Calculated properties

r2SCAN+D4 run on Cu4S3O (I-42m, tetragonal) finished: calculated band gap = 0.00 eV
N12 run on In2Al5As4Sb3 (R3m, rhombohedral) finished: shear modulus (Hill average) = 31.42 GPa, Young's modulus (Hill average) = 79.86 GPa, elastic constant C11 = 103.4 GPa, elastic constant C12 = 37.41 GPa, elastic constant C13 = 31.10 GPa, elastic constant C33 = 117.3 GPa
HSE run on Na3TeF (Pm-3m, cubic), -2.4% biaxial strain in the (001) plane, other dimensions held (remark: without LO-TO splitting) finished: top optical phonon = 279 cm-1
r²SCAN run on CsRbTe (P4/nmm) (remark: without LO-TO splitting) finished: top optical phonon = 81 cm-1
optB86b-vdW run on AgLi2PS4 (I-42m), +2.25% shear strain between [100] and [001] finished: energy relative to the unstrained cell = 0.511 meV/atom, shear stress = 0.371 GPa
optB86b-vdW run on elemental silver, -1.5% biaxial strain in the (111) plane (remark: doubtful) finished: energy relative to the unstrained cell = 4.870 meV/atom
r²SCAN run on CrAl (Pm-3m, cubic) (remark: not the ground state; without LO-TO splitting) finished: top optical phonon = 330 cm-1
MACE-MPA-0 (machine-learned potential) run on IrNiGe4 (P4/mmm) finished: volume = 16.8 Å³/atom
HSE run on Pb7HgTe8 (Pmmm, orthorhombic) finished: lattice constant a = 4.565 Å, lattice constant b = 6.506 Å, lattice constant c = 18.21 Å, density = 8.202 g/cm³, mean distance to the nearest neighbour = 3.200 Å
PET-MAD-S 1.6 (machine-learned potential) run on Mg2AgGaS4 (I-42m) finished: lowest optical phonon at the zone centre (negative if imaginary) = 60.14 cm⁻¹
LAK run on KNa2Au3As2 (R-3m, rhombohedral) finished: volume = 26.0 Å³/atom
r²SCAN run on Hf2N2Se (P-3m1, trigonal) finished: volume = 15.0 Å³/atom
HSE run on Zr2N (I4_1/amd, tetragonal) (remark: doubtful: it includes the strain energy of another functional's geometry) finished: energy of formation = -1.34 eV/atom
r²SCAN run on HfPtSi (F-43m, cubic), -2% uniaxial strain along [001] finished: energy relative to the unstrained cell = 3.656 meV/atom, uniaxial stress, positive in tension = -3.161 GPa
PET-OMAD-S (machine-learned potential) run on TaIr (P4/mmm, tetragonal), +0.5% uniaxial strain along [100] finished: lowest optical phonon at the zone centre (negative if imaginary) = 129.6 cm⁻¹
LAK run on Ba2MgO2I2 (I4/mmm, tetragonal) finished: energy of formation = -2.53 eV/atom
GGA-PBEsol run on Cu2InGaSe3S (Cm, monoclinic) finished: bulk modulus = 71 GPa
WC run on Sr2PtZnN (P4/mmm) finished: density of states within about 0.4 eV of the Fermi level = 0.589 states/eV per atom, highest zone-centre vibration of the computed cell = 911.2 cm⁻¹
GGA-PBEsol run on K3RbCu2Sb2 (Pm, monoclinic) finished: volume = 32.3 Å³/atom
SCAN run on Ti4TaW3Al2 (P4mm, tetragonal) (remark: doubtful: it includes the strain energy of another functional's geometry) finished: energy of formation = -0.20 eV/atom
r²SCAN run on AgAlS2 (P3m1), -0.8% biaxial strain in the (11-20) plane finished: energy relative to the unstrained cell = 1.313 meV/atom, mean in-plane stress, positive in tension = -1.427 GPa
HSE run on Mg4TiAg (P4/mmm, tetragonal) finished: density of states within about 0.2 eV of the Fermi level = 0.454 states/eV per atom
r²SCAN run on D03 trimanganese silicide, -3.6% uniaxial strain along [001], other dimensions held (remark: doubtful) finished: lowest optical phonon at the zone centre (negative if imaginary) = 289.1 cm⁻¹
OFR2 run on InGa2Al (P4/mmm, tetragonal) finished: density of states within about 0.2 eV of the Fermi level = 0.433 states/eV per atom
r2SCAN+SOC run on VMn2 (I4/mmm, tetragonal) finished: density of states within about 0.2 eV of the Fermi level = 1.063 states/eV per atom
GGA-PBEsol run on NbCo4Al (F-43m), +1.5% uniaxial strain along [001] finished: density of states within about 0.2 eV of the Fermi level = 1.239 states/eV per atom, energy relative to the unstrained cell = 1.777 meV/atom, uniaxial stress, positive in tension = 3.163 GPa
rev-vdW-DF2 run on Sr3VAsO8 (R3m, rhombohedral) (remark: doubtful) finished: hole mass (harmonic mean over directions) = 2.226 m_e
r²SCAN run on WAlO4 (Cmmm) finished: density of states within about 0.2 eV of the Fermi level = 0.155 states/eV per atom, energy relative to the C2/m structure = 47.84 meV/atom
r2SCAN50 run on Cs2YbCl4 (I4/mmm), +1.5% biaxial strain in the (001) plane, other dimensions held finished: calculated smallest direct gap = 6.929 eV, energy relative to the unstrained cell = 2.488 meV/atom, mean in-plane stress, positive in tension = 0.705 GPa
HISS run on Mg4TeSe3 (Pm-3m, cubic), -1% biaxial strain in the (111) plane finished: calculated smallest direct gap = 2.402 eV, energy relative to the unstrained cell = 1.893 meV/atom, mean in-plane stress, positive in tension = -1.408 GPa
r²SCAN run on LiTaO2 (P6_3/mmc, hexagonal) finished: calculated band gap = 2.13 eV
GGA-PBEsol run on Y3As2Bi (P-3m1, trigonal), -1.6% biaxial strain in the (0001) plane finished: density of states within about 0.2 eV of the Fermi level = 0.268 states/eV per atom, energy relative to the unstrained cell = 4.614 meV/atom, mean in-plane stress, positive in tension = -1.788 GPa